DFT results

According to r2SCAN meta-GGA, AgZn3Al3 (P63/m) (remark: elastically unstable) has a density of 5.86 g/cc.
According to r2SCAN meta-GGA, DyCoGa (Pnma) has an EFG tensor eigenvalue V_zz for Co of 2.54 ×10²¹ V/m², an electric field gradient asymmetry η at the cobalt nucleus of 0.48, a size of the Co NMR quadrupolar coupling C_Q of 25.8 MHz, a highest nuclear quadrupole resonance frequency of cobalt of 5.39 MHz, an EFG tensor eigenvalue V_zz for Ga of 4.89 ×10²¹ V/m² and an electric field gradient asymmetry η at the gallium nucleus of 0.27.
At the r2SCAN meta-GGA level, Mg4In (Imma) shows a shortest Mg–Mg bond length of 2.92 angstrom and a closest Mg–In contact distance of 3.07 angstrom.
At the r2SCAN+rVV10 level, Y4Te3Se (R-3m) shows an ω_p of 3.36 eV, a r.m.s. Fermi speed of 5.31 ×10⁵ m/s, a ρ·λ of 24.9 ×10⁻¹⁶ Ω m², a smallest principal plasma frequency of 2.57 eV, a maximum Drude plasma frequency of 3.70 eV and a figure of merit ρλ along the optimal transport axis of 21.2 ×10⁻¹⁶ Ω m².
At the HSE06 hybrid DFT level, C28H26CuN4O6 (P-1) shows a maximum absolute site-projected moment within Cu spheres of 0.71 μB.
According to r2SCAN meta-GGA, AgInSn (P1) has a Bader volume averaged over Ag sites of 21.1 Å^3, a Bader volume averaged over In sites of 24.3 Å^3 and a Bader volume averaged over Sn sites of 26.9 Å^3.
According to r2SCAN+rVV10, MnNbTe5 (Cmcm) has a volume of 27.9 Å³ per atom.
According to r2SCAN+U, LiMnCr2F8 (Cmm2) has an on-site magnetic moment m_Mn of -4.25 μB.
According to r2SCAN meta-GGA, CaNb(BO3)2 (R-3) has a size of the Nb NMR quadrupolar coupling C_Q of 73.8 MHz, a highest nuclear quadrupole resonance frequency of niobium of 11.8 MHz, an EFG tensor eigenvalue V_zz for B of 2.73 ×10²¹ V/m², an electric field gradient asymmetry η at the boron nucleus of 0.15, a size of the B NMR quadrupolar coupling C_Q of 2.68 MHz and a highest nuclear quadrupole resonance frequency of boron of 1.34 MHz.
According to r2SCAN+rVV10, BaAg2RuCl8 (P-1) has an effective mass of electrons of 4.40 m_0.
At the r2SCAN meta-GGA level, Ba3Sr7Ca2 (Cmmm) shows a Ba 5p electron count per atom (filled states) of 6.0 and an occupied Ba 5p band center relative to the Fermi level of -14.59 eV.
At the HSE06 hybrid DFT level, CuMnS2 (I-42d) shows a computed spin-resolved band gap (one channel) of 3.19 eV.